- Ta2NbC2N (space group Cm): OFR2 (remark: doubtful: it includes the strain energy of another functional's geometry) energy of mixing ΔE_mix (reference states: Ta2NbN3 and Ta2NbC3, both in space group Amm2) -17.92 meV/atom